rhodium aluminide (Pm-3m), Cl_i diffusion by r2SCAN + harmonic transition-state theory (remark: not checked against measurements; the small cell strains the interstitial, raising its energy; the small cell strains the saddle, raising its energy; most of the impurity would be trapped at vacancies, so a measured diffusivity would be lower) → common logarithm of the diffusion constant in m² s⁻¹ at 100 °C -12.3, common logarithm of the diffusion constant in m² s⁻¹ at 400 °C -9.9, common logarithm of the diffusion constant in m² s⁻¹ at 800 °C -8.8, activation energy for diffusion from the Arrhenius slope at 400 °C 0.40 eV, common logarithm of the diffusion frequency factor D₀ in m²/s at 400 °C -6.9
amorphous In-Zn oxide (In:Zn = 1:3), O atom (of a hydroxyl; neighbours Zn at 1.97 Å (which has 5 O), In at 2.10 Å (6 O); H at 1.011 Å; 1.01 Å from the defect) at interstitial H (charge +1; as a hydroxyl; nearest metals Zn at 2.3 Å, In at 2.5 Å, Zn at 2.7 Å, Zn at 2.7 Å and Zn at 2.8 Å) by r2SCAN with half a core hole (remark: such values missed their lab check; a learned potential made the glass; includes a lasting rearrangement of the glass) → O K-edge absorption onset shift relative to the same atom without the defect 1.36 eV, O K-edge NEXAFS centroid shift referenced to the same atom without the defect 1.74 eV
step H2O* + I* → HI* + OH* on Al3Ti(110) with Al termination by harmonic transition-state theory on r2SCAN+rVV10//rev-vdW-DF2 (remark: the same calculation in rev-vdW-DF2 missed its lab check on barriers; a lower minimum lies just before the saddle) → log10 of the site-normalized forward rate constant in s⁻¹ at unit coverages, 200 °C 5.5, log10 of the site-normalized forward rate constant in s⁻¹ at unit coverages, 300 °C 6.6, log10 of the site-normalized forward rate constant in s⁻¹ at unit coverages, 400 °C 7.4
(0001)-oriented β-Si3N4 with 6.0 NH2 and 6.0 NH surface species per nm², band of the umbrella of CH3 bonded to Si (2 modes per cell) at the reacting site after the step N-H* + SiMe3(NMe2) → N-SiMe2(NMe2)* + CH4, 1.5 nm² per periodic cell by rev-vdW-DF2 (remark: not checked against measurements; the product may have lower forms) → IR intensity per cell with the field normal to the surface 11 km/mol
alpha-quartz silica, Si_i defect, defect charge of +2 by r2SCAN meta-GGA → Si Bader charge (one atom, 3.2 Å from the defect center) 3.23 e, O Bader charge (one atom, 3.3 Å from the defect center) -1.66 e, Si Bader charge (one atom, 3.4 Å from the defect center) 3.23 e, Si Bader charge (one atom, 3.5 Å from the defect center) 3.23 e, average Bader charge of 2 O atoms 3.8 Å from the defect center -1.65 e, Si Bader charge (one atom, 4.1 Å from the defect center) 3.21 e
H-covered Si(001)-2×1, with its top three layers of Ge, reaction H* + H* → H2(g) (recombinative desorption) with one atom from each of two neighbouring top atoms that aren't dimerised (GeH-H and GeH-H), in-plane supercell area 2.36 nm² by HSE06-D3(BJ)//r2SCAN+rVV10 (remark: r2SCAN+rVV10 missed its lab check on barriers; a lower path may exist) → reaction barrier 2.20 eV, activation energy of the reverse reaction starting from the adsorbed products 2.28 eV
the gas-phase protolysis MoF5 + HI → MoF4I + HF by ωB97M-V//ωB97X-D3(BJ) (remark: this method missed its lab check on transition metals' reaction enthalpies) → 298 K reaction enthalpy -0.2 kJ mol⁻¹, ΔG of reaction at 100 °C and 1 bar 3.4 kJ mol⁻¹, ΔG of reaction at 200 °C and 1 bar 4.1 kJ mol⁻¹, ΔG of reaction at 300 °C and 1 bar 4.6 kJ mol⁻¹, ΔG of reaction at 400 °C and 1 bar 5.1 kJ mol⁻¹
cluster of 2 Pd atoms on the bare AlN(10-10) surface, lowest-energy geometry found, no chemical reaction with the support by HSE06+D3(BJ)//r2SCAN+rVV10 (remark: the same calculation in r2SCAN+rVV10 missed its lab check) → cluster binding energy per atom vs. separated adatoms on the surface (positive = bound) 0.11 eV, energy required to detach a single atom from the cluster onto the bare surface as an isolated adatom 0.22 eV, per-atom atomization energy of the supported cluster, to free atoms and the bare surface 2.84 eV